Sc4BiSe3 (space group I4/mmm) by DFT (PBEsol) → formation energy -1.39 eV per atom
Cd3Hg4STe6 (space group Cm) by PET-MAD-S 1.6 (machine-learned potential) → formation energy -0.38 eV per atom
Ta2MoMn (space group P4/mmm) by hybrid DFT (HSE06) (remark: doubtful: it includes the strain energy of another functional's geometry) → formation energy 0.15 eV per atom
Sc2FeIn (space group P4/mmm) by DFT (r2SCAN) → formation energy -0.26 eV per atom
Hf3Zr2SSe9 (space group Cm), 2D form, 1-layer slab by rVV10 → formation energy -1.23 eV per atom
Sc2LiAgHf2Se8 (space group Imm2) by PET-MAD-S 1.6 (machine-learned potential) → formation energy -1.54 eV per atom
BiSbSSe2 (space group P2/m) by r²SCAN+D3(BJ) → formation energy -0.38 eV per atom
InGa5Al2N2P6 (space group Cm) by DFT (PBEsol) → formation energy -0.26 eV per atom
MgY6Ru5 (space group Immm) by mBEEF (remark: doubtful: it includes the strain energy of another functional's geometry) → formation energy -0.30 eV per atom
Y8RuCu2 (space group C2/m) by WC (remark: doubtful: it includes the strain energy of another functional's geometry) → formation energy -0.14 eV per atom
Ti4Ru2Fe4Ir2ZnGa3 (space group Fmm2) by DFT (r2SCAN) (remark: doubtful: it includes the strain energy of another functional's geometry) → formation energy -0.46 eV per atom
V3Ru (space group Cmcm) by PET-MAD-S 1.6 (machine-learned potential) → formation energy -0.31 eV per atom
LaRuCo2 (space group R3m) by SevenNet-l3i5 (machine-learned potential) → formation energy -0.13 eV per atom
Ti4SnC2Se (space group P-6m2) by r²SCAN+rVV10 → formation energy -1.07 eV per atom
Sr4HfTi3O11 (space group Pm) by DFT (r2SCAN) → formation energy -3.35 eV per atom
Hf3SnSe8 (space group P2/m) by r²SCAN+rVV10 (remark: doubtful: it includes the strain energy of another functional's geometry) → formation energy -1.22 eV per atom
calcium peroxide (space group Pa-3) by r²SCAN+rVV10 (remark: doubtful: it includes the strain energy of another functional's geometry) → formation energy -2.19 eV per atom; vs expt.: CaO2 (tetragonal, I4/mmm): formation enthalpy -659 kJ/mol
In2PbF4 (space group I4/mmm) by DFT (LDA) → formation energy -2.06 eV per atom
Pt3Ir2Al (space group Cmmm) by hybrid DFT (HSE06) → formation energy -0.33 eV per atom
Sn3S5Se (space group P31m) by rVV10 → formation energy -0.46 eV per atom
InGa3Al2N6 (space group C2) by DFT (PBEsol) → formation energy -0.75 eV per atom
Hf3Ti4C7 (space group R-3m) by BEEF-vdW (remark: doubtful: it includes the strain energy of another functional's geometry) → formation energy -0.89 eV per atom
SrOs2O6 (space group P-31m) by hybrid DFT (HSE06) (remark: doubtful: it includes the strain energy of another functional's geometry) → formation energy -1.33 eV per atom
Zr3Ir2RhAl3 (space group P-62m) by DFT (LDA) (remark: doubtful: it includes the strain energy of another functional's geometry) → formation energy -0.92 eV per atom